NaBiS₂ (space group Fdd2), (010)-oriented surface, 8.8 Å film
functional: PBE+D3(BJ)
VBM depth below vacuum: 5.00 eV

NbMo (space group Cmmm)
functional: WC
theoretical bandgap energy: 0.00 eV

ordered Ta₀.₂₅Nb₀.₇₅C (space group P6̄m2), neutral Ta-on-Nb antisite defect (site 2 of 2), 32-atom cell
functional: PBE
average outward displacement of the defect's nearest neighbors: -0.008 Å
maximum change in position of a host atom: 0.009 Å

GeSiO4 (space group P21)
functional: PBE
mean Ge–neighbor distance (4 nearest neighbors): 1.761 Å

HgPb₃S₄ (space group Pm3̄m)
functional: PBE
D(E) averaged from about 0.4 eV below to about 0.4 eV above EF: 0.168 states/eV per atom

ZrGeO4 (space group I41/a), (001) surface, 5.3 Å film
functional: PBE
conduction band minimum below the vacuum level: 3.89 eV

KInSn (space group F4̄3m), neutral K-on-In antisite defect, 24-atom cell
functional: PBE
D(E) averaged from about 0.4 eV below to about 0.4 eV above EF: 0.369 states/eV per atom

CuI (space group P4/nmm), sheet, 5 layers
functional: r²SCAN+D3(BJ)
VBM depth below vacuum: 4.79 eV
experimental value: CuI (F-43m): ionisation energy = 6 eV (photoemission threshold)